Computed values

We ran HSE06 on r²SCAN geometries on an In atom (bonded to 6 O; 3.09 Å from the defect) at interstitial H (charge -1; as a hydroxyl; nearest metals In at 2.3 Å, In at 2.7 Å, In at 2.7 Å, In at 2.8 Å and In at 3.1 Å) in a-In2O3 (remark: such values missed their lab check, which had only other elements; a learned potential made the glass; it may ionize in a larger cell; metals trap two of the electrons, and in HSE06 such forms are almost never as stable as charge +1; includes a lasting rearrangement of the glass) and found that its quadrupole coupling C_Q of ¹¹⁵In is -339 MHz.
We ran r²SCAN+rVV10 on one N2 molecule in HfAl2O5 (amorphous) (at one cell's bottleneck, in a ring of 4 Al, 1 Hf and 5 O atoms, centred 1.92 Å from the nearest atom of the undisturbed glass, closest contact N to Hf 2.29 Å) (remark: a learned potential made the glass; for the intact gas, which may also react with the glass) and found that its length of the hop over the barrier is 5.1 Å, its largest net move of an atom of the glass in the hop over the barrier is 1.1 Å, its barrier of that single hop from its shallower side (at coarser settings) is 1.04 eV and its barrier of that single hop from its deeper side (at coarser settings) is 1.59 eV.